First-principles data

r2SCAN meta-GGA predicts that a (101)-oriented Cu1 Rh1 S4 Si1 surface (Imma) (terminated by Cu over 3 S) has an E_vac − E_F of 6.2 eV.

r²SCAN+rVV10 predicts that a (01-15)-oriented Ba8 P1 Pt3 surface (R-3m) (terminated by 2 Ba over PtP) has an E_vac − E_F of 2.4 eV.

r2SCAN meta-GGA gives a (001)-oriented Cr5 P3 U1 surface (P2_1/m) (terminated by 2 Cr over P) an E_vac − E_F of 3.4 eV.

r2SCAN meta-GGA gives a (101)-oriented Co13 La6 Sn1 surface (I4/mcm) (terminated by Co over La, Co and Co) an E_vac − E_F of 2.9 eV.

r2SCAN meta-GGA predicts that a (110)-oriented Al9 Co3 Y2 surface (Cmcm) (terminated by Al over YCo2Al5) has an E_vac − E_F of 4.3 eV.

r2SCAN meta-GGA gives a (101)-oriented Cu4 Pt1 surface (I4/m) (terminated by Cu over Cu and Pt) an E_vac − E_F of 4.5 eV.

r2SCAN meta-GGA gives a (100)-oriented In1 O1 Sc2 Y1 surface (P4/mmm) (terminated by ScIn over YScO) an E_vac − E_F of 3.4 eV.

r2SCAN meta-GGA gives a (10-11)-oriented Ga1 O2 Pt1 surface (R-3m) (terminated by half a layer of Pt over O) an E_vac − E_F of 5.8 eV.